Computed values

According to r²SCAN+rVV10, Ti3Al(0001) (P63/mmc) on a Si(111) (Fd-3m) substrate (remark: this method failed a lab check: work of separation) has a work of separation of 3.55 J/m².
At the r²SCAN+rVV10 level, InSb(110) (F-43m) on a CdTe(110) (F-43m) substrate shows a work of separation of 0.893 J/m², a shortest interatomic distance across the interface of 2.78 Å and an interface dipole barrier of -0.120 eV.
At the r²SCAN+rVV10 level, TaB2(10-11) (P6/mmm) on a CuAlTe2(110) (I-42d) substrate (remark: this method failed a lab check: work of separation) shows a work of separation of 1.14 J/m².
At the r²SCAN+rVV10 level, FeAs2(010) (Pnnm) on a Ca2GeO4(010) (Pnma) substrate shows a work of separation of 0.822 J/m², a shortest interatomic distance across the interface of 2.21 Å and an interface dipole barrier of 1.21 eV.
According to r²SCAN+rVV10, C2/c BiVO4(010) on R-3c Ga2O3(01-12) has a work of separation of 1.77 J/m², a shortest interatomic distance across the interface of 1.97 Å and an interface dipole barrier of 0.545 eV.
According to r²SCAN+rVV10, P4/nmm BiOCl(001) on F-43m GaAs(100), fit 2 has a work of separation of 0.507 J/m², a shortest interatomic distance across the interface of 2.77 Å and an interface dipole barrier of -0.0202 eV.
According to r²SCAN+rVV10, Fm-3m CaF2(111) on I41/amd ScPO4(100) has a work of separation of 0.954 J/m², a shortest interatomic distance across the interface of 1.97 Å and an interface dipole barrier of -0.698 eV.
At the r²SCAN+rVV10 level, Pt(100) (Fm-3m) on a MnGa(001) (P4/mmm) substrate shows a work of separation of 6.12 J/m² and a shortest interatomic distance across the interface of 2.66 Å.
According to r²SCAN+rVV10, ZnSe(110) (F-43m) on a Ge2ON2(110) (Cmc21) substrate has a work of separation of 0.597 J/m², a shortest interatomic distance across the interface of 1.96 Å and an interface dipole barrier of -0.673 eV.
According to r²SCAN+rVV10, GaAs(100) (F-43m) on a RbTmO2(0001) (R-3m) substrate has a work of separation of 0.282 J/m², a shortest interatomic distance across the interface of 3.71 Å and an interface dipole barrier of 2.28 eV.
At the r²SCAN+rVV10 level, the Ti-terminated Ti3SiC2(0001)–Au(001) interface shows a work of separation of 4.25 J/m², an adhesion work (no more than twice the surface energy of the metal) of 2.79 J/m², an equilibrium contact angle of 0 deg and an equilibrium interface separation deq of 2.09 Å.
At the r²SCAN+rVV10 level, BeSiN2(010) (Pna21) on a Ga2O3(10-11) (R-3c) substrate shows a work of separation of 2.38 J/m², a shortest interatomic distance across the interface of 1.60 Å and an interface dipole barrier of 0.177 eV.
At the r²SCAN+rVV10 level, F-43m AlP(110) on R-3 Y6WO12(11-20) shows a work of separation of 0.779 J/m², a shortest interatomic distance across the interface of 1.72 Å and an interface dipole barrier of 1.34 eV.
According to r²SCAN+rVV10, PrCd(110) (Pm-3m) on a Ga2AsP(100) (P-4m2) [zincblende (110)] substrate (remark: this method failed a lab check: work of separation) has a work of separation of 2.09 J/m².
At the r²SCAN+rVV10 level, Fm-3m Cu(100) on P213 PtAl(100) shows a work of separation of 3.11 J/m², a shortest interatomic distance across the interface of 2.43 Å and a contact potential difference of 0.154 eV.
According to r²SCAN+rVV10, Cu(001) on V2C(110) (ζ-Fe2N structure) has a work of separation of 3.50 J/m², an adhesion work (no more than twice the surface energy of the metal) of 3.50 J/m², an equilibrium contact angle of 42.9 deg and an equilibrium interface separation deq of 1.59 Å.
According to r²SCAN+rVV10, La(0001) (P63/mmc) on a BAs(111)A (F-43m) substrate, fit 3 (remark: this method failed a lab check: work of separation) has a work of separation of 3.44 J/m².
At the r²SCAN+rVV10 level, PdTe2(0001) (P-3m1) on an YGe(111) (Cmcm) substrate shows a work of separation of 1.33 J/m², a shortest interatomic distance across the interface of 2.62 Å and a contact potential difference of 1.13 eV.
At the r²SCAN+rVV10 level, P42/mnm SnO2(101) on P63/mmc InGaO3(0001), fit 2 shows a work of separation of 1.97 J/m², a shortest interatomic distance across the interface of 1.91 Å and an interface dipole barrier of 0.432 eV.
According to r²SCAN+rVV10, TlBr(100) (Pm-3m) on a CaCd2Sb2(0001) (P-3m1) substrate has a work of separation of 0.378 J/m², a shortest interatomic distance across the interface of 2.80 Å and an interface dipole barrier of -0.655 eV.
According to r²SCAN+rVV10, MgF2(110) (P42/mnm) on a K2PdCl6(111) (Fm-3m) substrate has a work of separation of 0.281 J/m², a shortest interatomic distance across the interface of 2.71 Å and an interface dipole barrier of 0.738 eV.
At the r²SCAN+rVV10 level, AuZn(110) (Pm-3m) on a LiO(11-20) (P63/mmc) substrate (remark: this method failed a lab check: work of separation) shows a work of separation of 2.77 J/m².
At the r²SCAN+rVV10 level, AlGaN2(010) (Pmc21) [wurtzite (10-10)] on a HfGeO4(001) (I41/a) substrate shows a work of separation of 1.02 J/m², a shortest interatomic distance across the interface of 1.91 Å and an interface dipole barrier of -0.211 eV.
According to r²SCAN+rVV10, P-3m1 TiTe2(0001) on P-3m1 Mg3Sb2(0001) (remark: this method failed a lab check: work of separation) has a work of separation of 0.564 J/m².
At the r²SCAN+rVV10 level, Pnma NdGaO3(100) on Pm-3m LaAlO3(110) shows a work of separation of 3.68 J/m², a shortest interatomic distance across the interface of 1.88 Å and an interface dipole barrier of 0.479 eV.
According to r²SCAN+rVV10, Pm-3m TbHg(110) on Fm-3m LiBr(100) (remark: this method failed a lab check: work of separation) has a work of separation of 0.413 J/m².
At the r²SCAN+rVV10 level, Imma Zn2SnO4(001) [spinel (100)] on P42/ncm AuI(001) shows a work of separation of 0.353 J/m², a shortest interatomic distance across the interface of 3.31 Å and an interface dipole barrier of 0.307 eV.
According to r²SCAN+rVV10, KZnF3(100) (Pm-3m) on a KMnF3(100) (Pm-3m) substrate has a work of separation of 1.41 J/m², a shortest interatomic distance across the interface of 1.94 Å and an interface dipole barrier of 1.01 eV.
According to r²SCAN+rVV10, P-62m Pd2Si(11-21) on R-3m LiCoO2(0001) (remark: this method failed a lab check: work of separation) has a work of separation of 0.860 J/m².
At the r²SCAN+rVV10 level, Fm-3m Ir2P(110) on P63mc AlN(11-20) (remark: this method failed a lab check: work of separation) shows a work of separation of 2.40 J/m².
According to r²SCAN+rVV10, Fm-3m TiC(100) on P63/mmc Ti(10-10) has a work of separation of 3.95 J/m², a shortest interatomic distance across the interface of 2.09 Å and a contact potential difference of 0.564 eV.
At the r²SCAN+rVV10 level, P-3m1 SnS2(0001) on Pnma PbCl2(100) shows a work of separation of 0.154 J/m², a shortest interatomic distance across the interface of 3.31 Å and an interface dipole barrier of 0.0849 eV.